compound & symmetry & theory & volume [Å³/atom] \\
\hline
orthorhombic CsAg2F5 & No. 65 & r2SCAN meta-GGA & 17 \\
orthorhombic Li2CdCl4 & No. 74 & r2SCAN+rVV10 & 21 \\
NiCrO3 & R32 & r2SCAN+rVV10 & 9 \\
hexagonal CoTe & No. 194 & r2SCAN+rVV10 & 18 \\
LiCu3ZrSe4 & P-43m & DFT (PBE) & 22 \\
Ag3Hg2In3Te8 & P-4 & r2SCAN+rVV10 & 34 \\
Mn(OH)3·H2O & Pc & r2SCAN+rVV10 & 7 \\
stannite Cu2CdSiTe4 & I-42m & HSEsol & 27 \\
LiAgTe2F10 & C2 & r2SCAN+D4 & 15 \\
monoclinic SrRuVO5 & No. 15 & r2SCAN meta-GGA & 13 \\
monoclinic VPO4·H2O & No. 15 & r2SCAN+rVV10 & 10 \\
orthorhombic ThN2Br2 & No. 71 & rev-vdW-DF2 & 25 \\